Computed values

We ran DD-PBE0 on HSE06 geometries on the point defect Rh_Al in alpha-Al2O3 (charge -1, spin 1/2, about C1 symmetry, nucleus: O with 4 Al at 1.81 to 2.01 Å, 4.27 Å from the atom with the most spin) (remark: the sign means little, as η is near 1) and found that its ¹⁷O quadrupole coupling constant is 2.19 MHz.
When the Al_Hf-H_i associate in HfO2 in Pca2_1 (charge -1, spin 1/2, about C1 symmetry, nucleus: O with 4 Hf at 2.10 to 2.27 Å, 2.27 Å from the atom with the most spin) is calculated with HSE06 (remark: this charge is never the stable one; the electron may be partly the host's own; the sign means little, as η is near 1), the ¹⁷O quadrupole coupling constant is 1.10 MHz and the asymmetry of the EFG tensor is 0.92.
We ran r2SCAN on HSE06 geometries on the C_O-Sr_Zr associate in monoclinic ZrO2 in P2_1/c (charge -1, spin 1/2, on the O site with 3 Zr at a mean 2.09 Å, about C1 symmetry, nucleus: O with 1 C at 1.44 Å and 3 Zr at 2.22 to 2.25 Å, 1.44 Å from the atom with the most spin) and found that its ¹⁷O quadrupole coupling constant is -6.91 MHz and its integrated spin magnetization in the atom's Voronoi volume is 0.076 electrons.